Calculated properties

r2SCAN+rVV10 gives one Cd atom on a free-standing octahedral (1T) HfS₂ monolayer missing one S atom from the upper face and a nearest S atom from the lower face (where it lands) (remark: the spin state depends on the k-mesh) a Hirshfeld moment of Cd of 0.10 μB and a net spin moment of 0.0 μB.
PBE0-D3(BJ)//ωB97X-D3(BJ) gives the gas-phase protolysis Cu(hfac)(cod) + CH3OH → Cu(CH3O)(cod) + Hhfac (Hhfac: hexafluoroacetylacetone (enol), cod: 1,5-cyclooctadiene, hfac: hexafluoroacetylacetonate) (remark: the same calculation in ωB97M-V missed its lab check on transition metals' reaction enthalpies) a reaction enthalpy at 298 K of 144.4 kJ/mol.
rev-vdW-DF2 on r2SCAN+rVV10 geometries gives Ti on free-standing pristine 1L 1H-MoS₂ under +6% biaxial strain (tensile) (remark: not checked against measurements; may not be converged; a trap on the path costs more to leave; the highest hop lies on one face, not in the crossing; this method shows no barrier at that structure) a barrier to pass through the sheet from where it lands of -0.01 eV.
LAK on r2SCAN geometries gives an O atom (bonded to 1 In and 2 Ga at 1.87 to 2.18 Å) in non-crystalline In-Ga oxide of metal composition In:Ga = 1:2 (defect-free, quenched sample 5) (remark: such values missed their lab check; a learned potential made the glass) a quadrupole coupling C_Q of ¹⁷O of 4.63 MHz.
HSE06 (relaxed in HSE06) + transition-state theory with r2SCAN prefactors gives interstitial H in a-InGaZnO₄ at a reduced density of 4.75 g/cm³ (168-atom sample no. 6) (remark: a learned potential made the glass; the activation energy is too high, to judge by measurements) a log10 of the defect's diffusivity in cm²/s (at 100 °C, Fermi level at the conduction band minimum, with trapping at charge -1) of -20.2, a log10 of the defect's diffusivity in cm²/s (at 200 °C, Fermi level at the conduction band minimum, with trapping at charge -1) of -16.3 and a log10 of the defect's diffusivity in cm²/s (at 300 °C, Fermi level at the conduction band minimum, with trapping at charge -1) of -13.8.
r2SCAN ΔSCF on r2SCAN+rVV10 geometries gives a C atom (in C4H8O; bonded to 2 H and 2 C; one of 2 alike) of reacted butanal (turned into C4H9O2 (with OH from the slab, on Ti)) on hydroxylated (001) surface of anatase TiO₂ with 4.7 terminal OH groups per nm² (coverage 0.78 per nm²) (remark: not checked against measurements; the real surface's full reconstruction is left out; other products may be lower) a core-level C 1s binding-energy shift (relative to C bonded to 2 H and 2 C in gaseous butanal, a mean over 2 such atoms) of -0.98 eV, an initial-state part of the C 1s shift (relative to C bonded to 2 H and 2 C in gaseous butanal, a mean over 2 such atoms) of 0.11 eV and a final-state (screening) part of the C 1s shift (relative to C bonded to 2 H and 2 C in gaseous butanal, a mean over 2 such atoms) of -1.09 eV.
LAK on r2SCAN geometries predicts that an O atom (bonded to 2 Ga and 2 Zn; to 1 In, 2 Ga and 1 Zn without the defect; 3.08 Å from the defect) at interstitial H (charge -1; as H on metal; nearest metals In at 1.8 Å, In at 2.3 Å, Ga at 2.4 Å, Ga at 2.7 Å and Ga at 3.1 Å) in amorphous In-Ga-Zn oxide (In:Ga:Zn = 1:3:2) (remark: such values missed their lab check; a learned potential made the glass; usually not the lowest form at this charge; includes a lasting rearrangement of the glass) has a quadrupole coupling C_Q of ¹⁷O of -3.30 MHz.
DFT (r2SCAN) gives oxygen interstitial (O_i) in a-In-Ga-Zn-O with In:Ga:Zn = 2:1:2 (at a site where it rests at charge 0 as a peroxide ion, with O bonded to Zn at 1.94 Å, Zn at 1.95 Å, and O bonded to Ga at 1.90 Å, Zn at 2.10 Å) (remark: a learned potential made the glass; not checked against measurements, and a related check on crystals missed; a single hole may be bound too weakly; one site in one model; includes a lasting rearrangement of the glass; a lower form of another sort isn't counted) a transition level below conduction band (0/-1) of 0.15 eV, a transition level below conduction band (-1/-2) of 0.92 eV and a transition level above valence band (-1/-2) of 0.24 eV.
r2SCAN + one-dimensional multiphonon theory with HSE06 coupling gives a hydrogen–silicon defect pair (Hᵢ–Si_Zn) in wurtzite zinc oxide (net spin 1 μB at charge +2 and 0 μB at charge +1) (remark: one charge is never the lowest (negative U); the pair isn't bound at some charges; such values missed their lab check badly, and real capture can be far faster) a direct multiphonon capture cross-section at 300 K (hole capture at charge +1) of 3.6e-20 cm².
hybrid DFT (HSE06) predicts that an O atom (bonded to 2 Al at 1.76 to 1.86 Å and 1 Ga at 2.12 Å; 2.5 Å from the defect's centre; 1.2 Å into the amorphous Al2O3 from the interface) at interstitial H (charge -1; 1.1 Å into the amorphous Al2O3 from the interface) in a stack of amorphous Al₂O₃ on (-201) β-Ga₂O₃ (remark: one small model of the interface; the glass has partly ordered) has an intrinsic-atomic-orbital (IAO) charge of O (ground state) of -0.86 e.
DD-PBE0 on HSE06 geometries gives tungsten on a lattice site (WC) in cubic diamond (carbon) (charge 0, spin 1, about Td symmetry, nucleus: W with 12 C at 1.86 to 2.59 Å, part of the defect and with the most spin) (remark: transition-metal guests' couplings missed their lab check; much of the isotropic part may be the PAW potential's error; the PAW potential made test molecules' isotropic parts too large; the orbital term is left out, and may be large; the isotropic part lacks core polarization) an isotropic ¹⁸³W hyperfine coupling a of -87.0 MHz.
harmonic transition-state theory on optB88-vdW//rev-vdW-DF2 gives Si₂H₆(ads) → SiH₃SiH₂(ads) + H(ads) on Ir(211) with 1.6 nm⁻² of preadsorbed hexafluoroacetylacetonate (1.82 nm² cell, hfac: hexafluoroacetylacetonate) (remark: the same calculation in rev-vdW-DF2 missed its lab check on clean surfaces' barriers; any barrier to entering the layer is left out) a log10 of the reaction probability per collision from the gas (300 °C, if the layer doesn't block it) of -1.8.
rev-vdW-DF2//r2SCAN+rVV10 gives CoCp2 adsorbed on hydroxylated β-Ga2O3(010), with 5.8 terminal OH and 5.8 bridging OH per nm² (coverage 0.73 per nm², intact) (remark: not checked against measurements) an adsorption energy (negative if bound) of -0.84 eV.
r2SCAN on HSE06 geometries gives a carbon–beryllium defect pair (CN–BeAl) in 2H-aluminum nitride (charge +1, spin 1/2, about Cs symmetry, nucleus: C with 1 N at 1.53 Å, 1 Be at 1.85 Å and 3 Al at 1.94 to 2.23 Å, part of the defect and with the most spin) (remark: this charge is never the stable one; in a test radical the isotropic part was over 25% off the all-electron value) an isotropic ¹³C hyperfine coupling a of 92.7 MHz and an axial ¹³C hyperfine coupling b (A∥ = a + 2b) of 54.6 MHz.
hybrid DFT (HSE06) gives a sulfur–fluorine defect pair (SO–FO) in monoclinic hafnium oxide (charge 0, spin 1/2, on the O site with 3 Hf at a mean 2.08 Å and the O site with 3 Hf at a mean 2.08 Å, about C1 symmetry, nucleus: Hf with 7 O at 2.04 to 2.27 Å, 5.61 Å from the atom with the most spin) (remark: this charge is never the stable one) a net spin on the atom (in its Voronoi cell) of 0.005 electrons and a net d spin on the atom (in its PAW sphere) of 0.005 electrons.
LAK on r2SCAN geometries predicts that the 12 In atoms in amorphous In-Ga-Zn oxide (In:Ga:Zn = 1:4:1) (defect-free, quenched sample 3) (remark: such values missed their lab check, which had only other elements; a learned potential made the glass) has a mean size of the quadrupole coupling C_Q of ¹¹⁵In (over all) of 205 MHz, a mean size of the quadrupole coupling C_Q of ¹¹⁵In (over the 8 bonded to 5 O) of 243 MHz and a mean size of the quadrupole coupling C_Q of ¹¹⁵In (over the 4 bonded to 6 O) of 130 MHz.